Simulation summary

compound & case & method & remark & electron-impact TICS at 100 eV [Å²] & electron-impact TICS at 200 eV [Å²] & electron-impact TICS at 500 eV [Å²] & electron-impact TICS at 1000 eV [Å²] \\
\hline
gaseous GaF3(py) & name: trifluoro(pyridine)gallium & binary-encounter-Bethe (BEB) theory on G0W0 levels//ωB97X-D3(BJ) & not checked against measurements & 18.1 & 15.6 & 9.99 & 6.31 \\
gaseous PCl2Br & name: bromodichlorophosphine & binary-encounter-Bethe (BEB) theory on G0W0 levels//ωB97X-D3(BJ) & not checked against measurements & 13.5 & 10.2 & 5.72 & 3.40 \\
gaseous CH3CF=CH2 & name: 2-fluoropropene & binary-encounter-Bethe (BEB) theory on G0W0 levels//ωB97X-D3(BJ) & not checked against measurements & 8.47 & 7.03 & 4.27 & 2.63 \\
gaseous ScCl2(OSiMe3) & name: dichloro(trimethylsiloxo)scandium & binary-encounter-Bethe (BEB) theory on Hartree-Fock orbitals with an ωB97M-V threshold & not checked against measurements & 21.5 & 17.0 & 9.93 & 6.01 \\
gaseous CH2FCH=CH2 & name: 3-fluoropropene & binary-encounter-Bethe (BEB) theory on G0W0 levels//ωB97X-D3(BJ) & not checked against measurements & 8.56 & 7.09 & 4.31 & 2.65 \\
gaseous FCO & name: fluoroformyl radical & binary-encounter-Bethe (BEB) theory on G0W0 levels//ωB97X-D3(BJ) & not checked against measurements & 4.08 & 3.67 & 2.39 & 1.51 \\
gaseous CFCl & name: chlorofluoromethylene & binary-encounter-Bethe (BEB) theory on G0W0 levels//ωB97X-D3(BJ) & not checked against measurements & 5.96 & 4.95 & 3.02 & 1.86 \\
gaseous PbCl2 & name: lead dichloride & binary-encounter-Bethe (BEB) theory on G0W0 levels//ωB97X-D3(BJ) & not checked against measurements; too low, as an outer core shell is left out & 10.7 & 7.96 & 4.42 & 2.62 \\
gaseous EtPO3H2 & name: ethylphosphonic acid & binary-encounter-Bethe (BEB) theory on G0W0 levels//ωB97X-D3(BJ) & not checked against measurements & 13.8 & 11.4 & 6.94 & 4.26 \\
gaseous ScCl2Br & name: bromodichloroscandium & binary-encounter-Bethe (BEB) theory on G0W0 levels//ωB97X-D3(BJ) & not checked against measurements & 13.7 & 10.5 & 5.99 & 3.59 \\